Task: estimate the DFT-LDA result for a Se-on-I substitution (Se$_\text{I}$) (site 2 of 4) in molybdenum triiodide [Pmmn, orthorhombic] (1/24 substitution) (remark: doubtful: the cell may not be fully relaxed).
Answer: largest spin moment on one atom 2.338 μB

Task: estimate the r2SCAN meta-GGA result for W2Pd3Pt3 [C222].
Answer: mean distance from Pt to its 12 nearest neighbours 2.773 Å

Task: estimate the DFT (PBEsol) result for the (010) surface of TaNbN [P21/m] (9.3 Å film).
Answer: calculated band gap 0.00 eV

Q: What does r²SCAN+D3(BJ) give for a Ge-on-Ga substitution (Ge$_\text{Ga}$) (site 4 of 4) in gallium(III) sulfide [Cm, monoclinic] (1/12 substitution) (remark: doubtful: it includes the strain energy of another functional's geometry)?
A: The substitution energy is 2.40 eV.